Calculated properties

Within optB88-vdW//rev-vdW-DF2, the dissociation of adsorbed SiClI$_2$ into adsorbed SiI$_2$ and Cl on the Si/Ti-terminated Ti$_5$Si$_3$(0001) surface (remark: not checked against measurements; the program warned about an electronic state) is found to have an energy change of the surface reaction, each species adsorbed on its own of -1.47 eV.
CH$_3$CH$_2$C* → CH$_3$CHC* + H* on Al/Cu-terminated θ-CuAl$_2$(101) was studied in r2SCAN+rVV10//rev-vdW-DF2 (remark: not checked against measurements), where its energy change of the surface reaction, each species adsorbed on its own equals -0.03 eV.
Within rev-vdW-DF2, the reaction CH3OH* + F* → CH3O* + HF* on Mo(321) precovered with 10.8 F per nm² (1.11 nm² cell) (remark: not checked against measurements) is found to have an energy change of the surface reaction, each species adsorbed on its own of -0.14 eV.
the reaction CH3CHCH* → CH3CCH* + H* on Al/Cu-terminated η2-CuAl(001) (axes b < c < a) was studied in rev-vdW-DF2 (remark: not checked against measurements), where its energy change of the surface reaction, each species adsorbed on its own equals 0.20 eV.
Within optB88-vdW//rev-vdW-DF2, the reaction CH3OH* → CH2OH* + H* on Ru(10-15) precovered with 8.9 CO per nm² (1.35 nm² cell) (remark: not checked against measurements; the search may have missed a lower arrangement of the layer) is found to have an energy change of the surface reaction, each species adsorbed on its own of 0.45 eV.
the reaction AlClF2* → AlClF* + F* on Al-terminated NiAl(100) was studied in optB88-vdW//rev-vdW-DF2 (remark: this method puts whole depositions too far uphill), where its energy change of the surface reaction, each species adsorbed on its own equals 0.09 eV.
Within RPBE//r2SCAN+rVV10, the ligand transfer O* + Hhfac → O-H* + hfac*, which hands hfac to a top Si atom (originally bonded to 4 O) on amorphous SiO2 with 1.4 free OH per nm² (1.45 nm² cell) (remark: not checked against measurements; another Si also takes a fifth neighbour, which the equation doesn't show; one patch of a glass that a learned potential made; the site is in a strained three-membered ring; the surface is metastable, as it has a lower form) is found to have a ΔE$_{rxn}$ from separated reactants to product, lowest-energy surface structure found of 0.03 eV.
The etch step *Ga + *OH + HCl(g) → *Ga-Cl + H2O(g) (HCl turning OH into H2O) on OH-on-Ga, H-on-As terminated GaAs(110) at one adsorbate per top atom (1.35 nm² cell) was studied in RPBE//r2SCAN+rVV10 (remark: not checked against measurements; the surface is metastable, as it has a lower form), where its E$_{rxn}$, isolated reactants to isolated products equals -0.67 eV, its energy of reaction from the isolated reactants to the adsorbed products, without desorption equals -0.83 eV and its ΔE$_{des}$ of the gaseous product equals 0.15 eV.